formula & space group & case & functional & computed band gap [eV] & expt. \\
\hline
Mg3ZnPb2S4Se2 & P1 & on the lattice of Mg3ZnCd2S4Se2 & r2SCAN-L & 2.21 & - \\
cubic aluminium & Fm$\bar{3}$m & [001]–[110] shear strain: +1.12% & HSE06 hybrid DFT & 0.00 & unstrained Al (Fm-3m): band gap 0 eV (a metal, no gap) \\
tetragonal dibismuth tetroxide & P4$_2$/mnm & initial structure: Imma & HSE06 hybrid DFT & 0.00 & BiO2 (monoclinic, C2/c): optical gap 2.0 eV (powder, UV-Vis diffuse reflectance) \\
cubic ZnPb$_3$S$_4$ & P$\bar{4}$3m & - & HSE06 hybrid DFT & 0.81 & - \\
trigonal AlAgBaF$_6$ & P312 & external pressure of 1.5 GPa & HSE06 hybrid DFT & 5.08 & - \\
trigonal carborundum & P3m1 & [11$\bar{2}$0]–[0001] shear strain: +2.25% & HSE06 hybrid DFT & 2.51 & unstrained SiC (4H, P63mc): band gap 3.23 eV (indirect) \\
rhombohedral Ru$_6$Rh & R$\bar{3}$m & - & HSE06 hybrid DFT & 0.00 & - \\
triclinic C$_{12}$H$_4$F$_4$Cl$_2$Se$_2$ & P$\bar{1}$ & uniaxial strain ∥ [010]: -1% & HSE06+D3 & 2.60 & - \\
monoclinic Pt$_2$Sn$_2$TiSe$_{10}$ & C2/m & external pressure of 6 GPa & r2SCAN+D3(BJ) & 0.00 & - \\
orthorhombic Ni$_7$PdPtRu$_3$ & Pmmm & - & DFT (PBEsol) & 0.00 & - \\
2H-tantalum disulphide & - & - & rVV10 & 0.00 & - \\
Hf2OsPdP2 & P-4m2 & - & HSE06 hybrid DFT & 0.70 & - \\
orthorhombic Cd$_6$Pb$_2$Se$_4$Te$_3$S & Fmm2 & - & DFT (PBEsol) & 0.83 & - \\
Ti2CrAg & P4/mmm & - & r2SCAN meta-GGA & 0.00 & - \\
tetragonal WTa$_2$Ge$_2$ & P4/mbm & - & HSE06 hybrid DFT & 0.00 & - \\
Hf4CoNi3Ge4 & I-42m & - & OFR2 & 0.00 & - \\
Cr2InTaO6 & R3 & - & PBEsol+SOC & 0.00 & - \\
rhombohedral ZnSn$_3$Se$_4$ & R$\bar{3}$m & - & HSE06 hybrid DFT & 0.00 & - \\
triclinic C$_6$H$_{10}$Cl$_4$N$_4$Pd & P$\bar{1}$ & - & DFT-LDA & 1.72 & - \\
monoclinic TiCaGeO$_5$ & C2/c & - & DFT (PBEsol) & 2.83 & - \\
monoclinic BaCaGeS₄ & P2₁/m, monoclinic & -3% strain along [100], no Poisson relaxation & HSE06 hybrid DFT & 3.56 & - \\
monoclinic oxygen & C2/m & external pressure of 1.5 GPa & HSE06+D3(BJ) & 1.87 & - \\
monoclinic BaLi$_2$GeSTeSe$_2$ & Cm & lattice fixed to that of Li$_2$BaSiSTeSe$_2$ & HSE06 hybrid DFT & 1.98 & - \\
orthorhombic Mo$_2$Zr$_3$HfSi$_4$ & Amm2 & - & optPBE-vdW & 0.00 & - \\